Simulation summary

[vdW-DF-cx] cubic C6FeMnN6Rb2 [Fm-3m, #225]: net magnetic moment = 0.3 μB/atom
[DFT-PBEsol] monoclinic intermetallic FeCoPd4 [P2_1/m, #11]: net magnetic moment = 1.0 μB/atom